DFT results

m-hafnium oxide, hafnium interstitial (Hf_i), charge +1, spin 1/2, about C1 symmetry, nucleus: Hf with 7 O at 2.11 to 2.26 Å and 1 Hf at 2.72 Å, 2.72 Å from the atom with the most spin | r2SCAN on HSE06 geometries (remark: hardly checked against measurements for such a metal; the orbital term is left out, and may be large; the isotropic part lacks core polarization) | ¹⁷⁷Hf isotropic hyperfine parameter a_iso 81.6 MHz | dipolar ¹⁷⁷Hf hyperfine coupling constant T (A∥ = a_iso + 2T) 11.5 MHz